At the PBEsol on r2SCAN+rVV10 geometries level, rocksalt CaO with 8 Ca replaced by Zn in a supercell of 16 formula units (one quasi-random cell, stress-free, space group P1, pseudocubic axes a ≤ b ≤ c) (remark: this method missed its lab check) shows an optical permittivity along a of 4.56, an optical permittivity along b of 4.51 and an optical permittivity along c of 4.50.

According to G₀W₀@r2SCAN + r2SCAN+rVV10 relaxation energies, a tungsten-for-bismuth substitution in rhombohedral Bi₂Te₃ (remark: spin-orbit coupling matters here, and is left out; less sure for a partly filled d or f shell; a charge may not be stable; not converged with the cell's size; not checked against measurements) has a transition level above valence band (+3/+2) of 0.24 eV.

According to r2SCAN molecular dynamics, one impact of a neutral 25 eV Ar atom on bare (100) face of Si with tilted dimers in p(2×2) periodicity (incident at 30° from the normal, on a line that passes 0.69 Å from Si at the top and 1.27 Å from Si 1.4 Å below the top, slab at 0 K, depths below the host's highest atom, negative above it) (remark: one trajectory, not a mean) has a gain in potential energy (at 51.6 fs) of 8.26 eV, a gain in potential energy (at 80.2 fs) of 10.66 eV, a gain in potential energy (at 143.5 fs) of 16.96 eV, a gain in potential energy (at 212.5 fs) of 15.10 eV, a gain in potential energy (at 260.5 fs) of 13.80 eV and a gain in potential energy (at 302.5 fs) of 12.25 eV.

At the r2SCAN level, V-doped 3C-SiC (F-43m) with 3.12% of the C sites substituted (1.5×10²¹ cm⁻³) (periodic array of neutral dopants, at the undoped r2SCAN lattice, site symmetry 3m, no spin-orbit coupling) (remark: not checked against measurements; its carriers are neither clearly free nor bound; the valence band edge is ill-defined) shows a mean energy of the minority-spin V d level in the conduction band (above the valence band edge) of 3.49 eV, a bottom of the minority-spin V d level in the conduction band (above the valence band edge) of 2.00 eV, a top of the minority-spin V d level in the conduction band (above the valence band edge) of 5.19 eV, a filling of the minority-spin V d level in the conduction band of 0.0 % and a share on V of the minority-spin V d level in the conduction band of 37 %.